DFT results

Task: estimate the DFT-r2SCAN result for tungsten molybdenum nitride (WMoN$_2$) (P6$_3$/mmc) (+0.75% strain applied along the [0001] axis).
Answer: near-Fermi-level density of states (DOS, window half-width ≈ 0.2 eV) 0.341 states/eV per atom

Q: What does revTPSS give for TaW$_7$ intermetallic (P2/m) (-2.25% strain applied along the [001] axis)?
A: The near-Fermi-level density of states (DOS, window half-width ≈ 0.2 eV) is 0.394 states/eV per atom.

Q: What does DFT-PBE give for Fe3Co2Ni (Cmmm)?
A: The near-Fermi-level density of states (DOS, window half-width ≈ 0.2 eV) is 1.010 states/eV per atom, the near-E$_F$ spin polarization is -72.10 % and the largest on-site spin moment is 2.745 Bohr magnetons.

Task: estimate the DFT (LDA) result for RuRhAl$_2$ intermetallic (P4/mmm) (under 12 GPa pressure).
Answer: near-Fermi-level density of states (DOS, window half-width ≈ 0.2 eV) 0.386 states/eV per atom and average v$_F$ 5.746 10⁵ m/s

Task: estimate the DFT (LDA) result for titanium nitride (TiN) ((001) plane strained biaxially by +2%).
Answer: near-Fermi-level density of states (DOS, window half-width ≈ 0.2 eV) 0.410 states/eV per atom, average v$_F$ 7.205 10⁵ m/s, elastic strain energy 15.82 meV atom⁻¹ and average in-plane stress (tensile positive) 13.30 GPa

Task: estimate the optB88-vdW result for HgSnAsBi (R3m) (under 2 GPa pressure).
Answer: near-Fermi-level density of states (DOS, window half-width ≈ 0.2 eV) 0.367 states/eV per atom

Q: What does DFT-PBE give for rock-salt ScN (Fm-3m)?
A: The near-Fermi-level density of states (DOS, window half-width ≈ 0.2 eV) is 0.021 states/eV per atom.

Task: estimate the LDA (VWN) result for Y$_2$Pd$_2$Pb intermetallic (P4/mbm) (with the lattice vectors of Lu$_2$Pd$_2$Pb).
Answer: near-Fermi-level density of states (DOS, window half-width ≈ 0.2 eV) 0.560 states/eV per atom

Task: estimate the optB88-vdW result for TaW2MoN4 (P-3m1) (-1.6% biaxial strain in the (0001) plane).
Answer: near-Fermi-level density of states (DOS, window half-width ≈ 0.2 eV) 0.413 states/eV per atom

Task: estimate the DFT-PBEsol result for La2RuAlO6 (P4/mmm).
Answer: near-Fermi-level density of states (DOS, window half-width ≈ 0.2 eV) 0.347 states/eV per atom, near-E$_F$ spin polarization -7.61 % and largest on-site spin moment 0.217 Bohr magnetons

Q: What does rSCAN give for hafnium zirconium carbide (HfZrC$_2$) (R$\bar{3}$m) (under 10 GPa pressure)?
A: The near-Fermi-level density of states (DOS, window half-width ≈ 0.2 eV) is 0.128 states/eV per atom.

Task: estimate the DFT-PBEsol result for FeCo$_2$Ni$_3$ intermetallic (P4mm).
Answer: near-Fermi-level density of states (DOS, window half-width ≈ 0.2 eV) 1.085 states/eV per atom, near-E$_F$ spin polarization -65.62 % and largest on-site spin moment 2.458 Bohr magnetons

Experimentally, Ru (hcp, P63/mmc) has a shear modulus of 173 GPa (298 K, annealed) and a Young's modulus of 432 GPa.
Task: estimate the RPBE result for Ru (Fm-3m).
Answer: near-Fermi-level density of states (DOS, window half-width ≈ 0.2 eV) 1.133 states/eV per atom, average v$_F$ 6.541 10⁵ m/s, modulus of rigidity (Hill average) 182.8 GPa, Young's modulus (Voigt–Reuss–Hill average) 453.6 GPa, C$_{11}$ 453.9 GPa and C$_{12}$ 210.5 GPa

Task: estimate the DFT (LDA) result for tungsten rhenium telluride (WReTe$_4$) (P$\bar{6}$m2) (under 6 GPa pressure).
Answer: near-Fermi-level density of states (DOS, window half-width ≈ 0.2 eV) 0.552 states/eV per atom

Q: What does DFT (LDA) give for LuRu2Si2 (I4/mmm)?
A: The near-Fermi-level density of states (DOS, window half-width ≈ 0.2 eV) is 0.506 states/eV per atom.

Q: What does DFT (LDA) give for C54 TiSi2 (Fddd) (+2.4% uniaxial strain along [100])?
A: The near-Fermi-level density of states (DOS, window half-width ≈ 0.2 eV) is 0.352 states/eV per atom, the elastic strain energy is 7.096 meV atom⁻¹ and the longitudinal stress in uniaxial tension (+) or compression (−) is 7.280 GPa.

Q: What does DFT (LDA) give for niobium telluride (NbTe$_2$) (R3m)?
A: The near-Fermi-level density of states (DOS, window half-width ≈ 0.2 eV) is 0.988 states/eV per atom and the average v$_F$ is 2.404 10⁵ m/s.

Q: What does PBEsol+SOC give for niobium nitride (NbN) (Fm$\bar{3}$m) (remark: doubtful)?
A: The near-Fermi-level density of states (DOS, window half-width ≈ 0.2 eV) is 0.434 states/eV per atom.

Q: What does DFT (LDA) give for CaCdSn2 (P4/mmm) (+2.4% biaxial strain in the (001) plane)?
A: The near-Fermi-level density of states (DOS, window half-width ≈ 0.2 eV) is 0.426 states/eV per atom.

Q: What does DFT-r2SCAN give for calcium copper phosphide (CaCuP) (P6$_3$/mmc) ((0001) plane strained biaxially by -0.75%) (remark: doubtful)?
A: The near-Fermi-level density of states (DOS, window half-width ≈ 0.2 eV) is 0.069 states/eV per atom.

Task: estimate the DFT-r2SCAN result for AuAlTeSe (P4/nmm).
Answer: near-Fermi-level density of states (DOS, window half-width ≈ 0.2 eV) 0.200 states/eV per atom

Task: estimate the DFT-PBE result for CaF2-type NiSi$_2$ (uniaxially strained by -4.5% along [001], zero transverse strain).
Answer: near-Fermi-level density of states (DOS, window half-width ≈ 0.2 eV) 0.287 states/eV per atom, average v$_F$ 6.581 10⁵ m/s, elastic strain energy 15.56 meV atom⁻¹ and longitudinal stress in uniaxial tension (+) or compression (−) -8.689 GPa

Q: What does DFT-PBEsol give for NaHg$_2$ intermetallic (P6/mmm)?
A: The near-Fermi-level density of states (DOS, window half-width ≈ 0.2 eV) is 0.320 states/eV per atom, the Drude ħω_p (rms average over x, y and z) is 6.669 eV, the intraband plasma energy for polarisation parallel to the basal plane is 5.907 eV, the intraband plasma frequency ω$_p$ (E ∥ c) is 7.978 eV, the directionally averaged resistivity–mean free path product is 12.97 10⁻¹⁶ Ω m² and the basal-plane ρλ is 15.48 10⁻¹⁶ Ω m².

Task: estimate the WC result for gold arsenide (Au$_2$As) (Fd$\bar{3}$m).
Answer: near-Fermi-level density of states (DOS, window half-width ≈ 0.2 eV) 0.253 states/eV per atom